First-principles data

| formula | symmetry | system | method | remark | result |
|---|---|---|---|---|---|
| ZrNI | Cc, #9 | - | r2SCAN+rVV10 | without LO-TO splitting | top zone-centre optical mode 729 cm^-1 |
| potassium tantalum molybdenum oxide KTaMoO6 | Cmm2, #35 | gap: G0W0, wavelength: 285, thickness: 500 | DFT-r2SCAN | - | theoretical EP at the smallest direct gap 0.00 eV |
| LiTcO2F4 | P-42_1m, #113 | - | DFT-HSE06 | - | theoretical VBM–CBM gap 4.2 eV |
| NaAlSiO4 | I-4 | - | DFT-HSE06 | - | theoretical VBM–CBM gap 6.7 eV |
| Cs2P2S6 | Immm | - | r2SCAN+rVV10 | - | mean atomic volume 29 A^3/atom |
| Y2PI2 | R-3m, #166 | - | r2SCAN+rVV10 | - | mean atomic volume 30 A^3/atom |
| HgZnSiTe4 | I-4, #82 | - | DFT-r2SCAN | - | high-frequency dielectric constant ε∞ 10.18 |
| ilmenite ZnSnO3 | - | - | DFT-r2SCAN | - | formation energy per atom -1.7 eV/atom |
| TcSeS | F-43m, #216 | - | DFT-r2SCAN | - | maximum eigenvalue of the hole effective-mass tensor 0.53 m_0; density of states effective mass of holes mdh 1.08 m_0; energy separation between the highest and second-highest valence bands at the VBM k-point 0.00 eV; minimum energy spacing between the highest and second-highest valence bands near the band edge 0.00 eV |
| InHf2N3 | R-3m | - | r2SCAN+rVV10 | - | magnetic moment per atom 0.0 μ_B/atom |
| Ba-Hg-Pb compound BaHgPb | P6_3/mmc, #194 | - | DFT-r2SCAN | - | density 8.47 g/cm³; signed distance to the hull of all other phases (positive above) 10 meV/atom; energy of cohesion 2.41 eV/atom; total DOS at the Fermi energy 0.07 per eV per atom |
| LiICl4 | P-1, #2 | - | r2SCAN+D4 | - | lowest optic-mode frequency ω_opt,min 18 cm^-1; max. Gamma-point phonon frequency (incl. LO/TO splitting) 337 cm^-1; summed width of the hyperbolic frequency windows 287 cm^-1; ω_min of the polar optical modes 18 cm^-1 |
| WMoSe4 | Pmm2 | - | r2SCAN+D4 | - | formation energy per atom -0.7 eV/atom |
| Y-Pt-Sn compound YPt2Sn | P6_3/mmc, #194 | - | DFT-r2SCAN | - | width of the energy window where the principal components of Re ε differ in sign 0.00 eV; CIELAB chroma 13; L* value 71; a* value 8; yellowness (b*) 10; plasma energy (minimum over polarisation directions) 3.13 eV |
| Na2ZnSiSe4 | I-42m | - | DFT-HSE06 | - | theoretical VBM–CBM gap 3.0 eV |
| Na2Sb(AsF6)F6 | P312 | - | r2SCAN, of the electrons alone, at long wavelengths | - | refractive index 1.371; Δn 0.002 |